DFT results

DFT-PBEsol run on TiSiO4 in I41/a, +4.5% uniaxial strain along [110] (remark: doubtful) finished: hole eff. mass (directional harmonic avg.) = 3.020 m_0
MACE-MPA-0 (machine-learned potential) run on ScTiP2 in R-3m finished: lowest zone-centre optic mode frequency (negative when imaginary) = 165.7 cm⁻¹
DFT-r2SCAN run on Ga2 In1 P2 Sb1 in Imm2 finished: longest Sb bond length in the first coordination shell = 2.752 Å
DFT-PBEsol run on Ba3 Ca1 O9 Sn2 in P-3m1 finished: volume per atom = 15.1 Å^3/atom
vdW-DF-C09 run on Al1 Pt8 in I4/mmm, [001] axis strained uniaxially by -2% finished: mean density of states in a window of roughly ±0.2 eV centred on EF = 0.916 states/eV per atom, E_strained − E_unstrained = 2.532 meV per atom, uniaxial stress (tension positive) = -2.414 GPa
r²SCAN+rVV10 run on Mo3 Se2 Te4 in P-6m2 finished: E_f = -0.42 eV atom⁻¹
PBEsol+D3(BJ) run on Ag5 F4 I1 in I4/m, under biaxial strain of +2.25% in the (001) plane finished: calculated Eg = 0.25 eV
r²SCAN+D3(BJ)-ATM run on C16H8Br8GaS4Se8 in C2/c, [001] axis strained uniaxially by -0.5% finished: mean density of states in a window of roughly ±0.4 eV centred on EF = 0.070 states/eV per atom
HLE17 run on Al1 Cr1 F6 in P4/mmm, ordered, space group P4/mmm, 33% unlike pairs finished: net magnetic moment μ = 0.37 μB per atom
BLYP run on Ni7 Ta1 in Fm-3m finished: net magnetic moment μ = 0.09 μB per atom
rVV10 run on C9H5N in P-1 (remark: doubtful) finished: me* = 2.04 m_0
DFT-r2SCAN run on Mn1 Pd2 Pt9 in P4/mmm, keeping the MnCo2Pt9 lattice finished: mean nearest-neighbour distance = 2.732 Å, average distance from the Pd site to its 12 nearest neighbors = 2.756 Å
DFT-r2SCAN run on Al1 As7 Ga1 In5 in R3m finished: volume per atom = 21.7 Å^3/atom
PBEsol+DMFT run on Fe3 Sn2 in R-3m finished: long-time d-shell moment in the paramagnet (maximum over sites) = 1.503 Bohr magnetons, maximum instantaneous local moment of a d shell = 2.174 Bohr magnetons, quasiparticle mass enhancement 1/Z = 3.668
DFT-r2SCAN run on baddeleyite titanium dioxide, [010] axis strained uniaxially by +1% finished: me* = 1.88 m_0 [measured: unstrained TiO2 (anatase, I41/amd): electron mass = 1 m_e (single crystal)]
DFT-PBEsol run on Ge2W in I4/mmm finished: mean density of states in a window of roughly ±0.2 eV centred on EF = 0.282 states/eV per atom, Fermi velocity averaged over the Fermi surface = 4.660 10⁵ m/s